PBEsol ΔSCF on r2SCAN geometries gives a Ti atom (bonded to 1 H at 1.75 Å and 6 N at 2.12 to 2.27 Å; bonded to the added H; 4.3 Å into the electrode from the electrode's outer plane) at interstitial H (3.3 Å into the electrode from the electrode's outer plane) in a stack of metal-insulator-metal stack of monoclinic (010) ZrO2 with (001) TiN electrodes and an additional oxygen dose of 5.5 × 10¹⁴ atoms/cm² (remark: atoms' shifts narrowly missed their lab check; one small model of the interface; a lower structure may be missing) a core-level Ti 2p binding-energy shift (relative to the same atom without the defect) of 0.00 eV, an initial-state part of the Ti 2p shift (relative to the same atom without the defect) of -0.03 eV and a final-state (screening) part of the Ti 2p shift (relative to the same atom without the defect) of 0.03 eV.